DFT results

Bi<sub>3</sub>CoO<sub>7</sub> (Ama2) | r²SCAN+U | elastic tensor component C<sub>44</sub> 54.7 GPa | elastic tensor component C<sub>55</sub> 37.9 GPa | elastic tensor component C<sub>66</sub> 58.9 GPa
SrGe<sub>3</sub>S<sub>4</sub> (Pm) | r²SCAN | elastic tensor component C<sub>44</sub> 32.2 GPa | elastic tensor component C<sub>55</sub> 20.7 GPa | elastic tensor component C<sub>66</sub> 41.3 GPa | elastic tensor component C<sub>15</sub> 6.4 GPa | elastic tensor component C<sub>25</sub> -2.5 GPa | elastic tensor component C<sub>35</sub> 3.1 GPa
K<sub>2</sub>NdP<sub>5</sub>O<sub>15</sub> (Cc) | r²SCAN | elastic tensor component C<sub>44</sub> 25.6 GPa | elastic tensor component C<sub>55</sub> 32.7 GPa | elastic tensor component C<sub>66</sub> 31.9 GPa | elastic tensor component C<sub>15</sub> -1.9 GPa | elastic tensor component C<sub>25</sub> -0.9 GPa | elastic tensor component C<sub>35</sub> 5.2 GPa
NaBaIrH6 (F-43m) | r²SCAN | elastic tensor component C<sub>11</sub> 64.1 GPa | elastic tensor component C<sub>12</sub> 22.6 GPa | elastic tensor component C<sub>44</sub> 12.7 GPa
Y<sub>3</sub>MnO<sub>7</sub> (C222<sub>1</sub>) | r²SCAN+U and HSE06 | elastic tensor component C<sub>11</sub> 242 GPa | elastic tensor component C<sub>12</sub> 91.8 GPa | elastic tensor component C<sub>13</sub> 112 GPa | elastic tensor component C<sub>22</sub> 245 GPa | elastic tensor component C<sub>23</sub> 120 GPa | elastic tensor component C<sub>33</sub> 284 GPa
LaY<sub>3</sub>O<sub>6</sub> (C2) | r²SCAN | elastic tensor component C<sub>46</sub> -1.0 GPa
GaO (Imm2) | r²SCAN | elastic tensor component C<sub>11</sub> 214 GPa | elastic tensor component C<sub>12</sub> 24.4 GPa | elastic tensor component C<sub>13</sub> 67.1 GPa | elastic tensor component C<sub>22</sub> 113 GPa | elastic tensor component C<sub>23</sub> 44.4 GPa | elastic tensor component C<sub>33</sub> 118 GPa
CaAlO(BO<sub>3</sub>) (Ccc2) | r²SCAN | elastic tensor component C<sub>11</sub> 119 GPa | elastic tensor component C<sub>12</sub> 85.4 GPa | elastic tensor component C<sub>13</sub> 62.7 GPa | elastic tensor component C<sub>22</sub> 130 GPa | elastic tensor component C<sub>23</sub> 56.6 GPa | elastic tensor component C<sub>33</sub> 196 GPa